First-principles data

Within r2SCAN, the Zr₄MnRh₃(110) surface (space group #123) (11.4-Å-thick slab) is found to have a calculated energy gap of 0.00 eV.